PBE0-D3(BJ)//ωB97X-D3(BJ) run on the gas-phase dissociative electron attachment e⁻ + WCl5(thf) → WCl4(thf) + Cl⁻, thf: tetrahydrofuran (remark: not checked against measurements) finished: thermochemical threshold energy at 0 K = -0.69 eV
B2GP-PLYP-D3(BJ)//ωB97X-D3(BJ) run on the gas-phase dissociative ionization e⁻ + Ru(NH2)(hfac)(CO)2 → Ru(NH2)(hfac)(CO)⁺ + CO + 2 e⁻, hfac: hexafluoroacetylacetonato (remark: not checked against measurements) finished: thermochemical threshold energy at 0 K = 9.79 eV
r²SCAN-D4//ωB97X-D3(BJ) run on gas-phase dissociative ionization e⁻ + Hf(SiH3)(NMe2)3 → Hf(NMe2)3⁺ + SiH3 + 2 e⁻ (remark: not checked against measurements) finished: thermochemical threshold energy at 0 K = 8.19 eV
ωB97M-V//ωB97X-D3(BJ) run on the gas-phase dissociative electron attachment e⁻ + Ni(OH)(dmamp) → Ni(OH)⁻ + dmamp, dmamp: 1-dimethylamino-2-methyl-2-propoxo (remark: not checked against measurements; a ground state's spin is unsure) finished: thermochemical threshold energy at 0 K = 3.46 eV
B2GP-PLYP-D3(BJ)//ωB97X-D3(BJ) run on gas-phase ion-pair formation e⁻ + LaCp2Br → LaCp2⁺ + Br⁻ + e⁻ (remark: not checked against measurements) finished: thermochemical threshold energy at 0 K = 6.23 eV
PBE0-D3(BJ)//ωB97X-D3(BJ) run on gas-phase dissociative electron attachment e⁻ + Ti(OMe)4(NHMe2) → Ti(OMe)3(NHMe2)⁻ + OCH3 (remark: not checked against measurements; a ground state's spin is unsure) finished: thermochemical threshold energy at 0 K = 4.10 eV
CCSD(T)//ωB97X-D3(BJ) run on gas-phase electron-impact dissociative ionization SeH(NiPr2) + e⁻ → H⁺ + Se(NiPr2) + 2e⁻ (remark: not checked against measurements) finished: thermochemical threshold energy at 0 K = 16.21 eV
PBE0-D3(BJ)//ωB97X-D3(BJ) run on gas-phase dissociative ionization e⁻ + Se(NEt2)(OH) → Se(OH)⁺ + NEt2 + 2 e⁻ (remark: not checked against measurements) finished: thermochemical threshold energy at 0 K = 11.25 eV
PBE0-D3(BJ)//ωB97X-D3(BJ) run on gas-phase dissociative ionization e⁻ + Sc(tBu)Cl2 → Sc(tBu)Cl + Cl⁺ + 2 e⁻ (remark: not checked against measurements) finished: thermochemical threshold energy at 0 K = 18.27 eV
ωB97M-V//ωB97X-D3(BJ) run on gas-phase dissociative ionization e⁻ + ScH(NEtMe)2 → Sc(NEtMe)2 + H⁺ + 2 e⁻ (remark: not checked against measurements) finished: thermochemical threshold energy at 0 K = 16.69 eV
r²SCAN-D4//ωB97X-D3(BJ) run on gas-phase dissociative ionization e⁻ + Mo(CO)5(NMe3) → Mo(CO)5 + NMe3⁺ + 2 e⁻ (remark: not checked against measurements) finished: thermochemical threshold energy at 0 K = 8.79 eV
PBE0-D3(BJ)//ωB97X-D3(BJ) run on gas-phase dissociative electron attachment e⁻ + InCpCl2 → InCpCl⁻ + Cl (remark: not checked against measurements) finished: thermochemical threshold energy at 0 K = 0.64 eV
CCSD(T)//ωB97X-D3(BJ) run on reaction Ni(CO)3(PH3)(g) + e⁻ → Ni(CO)3(g) + PH3⁺(g) + 2e⁻ (remark: not checked against measurements; some of this molecule's thresholds have a large triples correction) finished: thermochemical threshold energy at 0 K = 10.94 eV
B2GP-PLYP-D3(BJ)//ωB97X-D3(BJ) run on gas-phase ion-pair formation e⁻ + YPhCl2 → YPhCl⁺ + Cl⁻ + e⁻ (remark: not checked against measurements) finished: thermochemical threshold energy at 0 K = 7.66 eV
CCSD(T)//ωB97X-D3(BJ) run on gas-phase ion-pair formation e⁻ + RhCp(N2) → RhCp⁻ + N2⁺ + e⁻ (remark: not checked against measurements; some of this molecule's thresholds have a large triples correction; a ground state's spin is unsure) finished: thermochemical threshold energy at 0 K = 15.64 eV
r²SCAN-D4//ωB97X-D3(BJ) run on gas-phase dissociative electron attachment e⁻ + Sb(NEtMe)2(OH) → Sb(NEtMe)2 + OH⁻ (remark: not checked against measurements) finished: thermochemical threshold energy at 0 K = 1.93 eV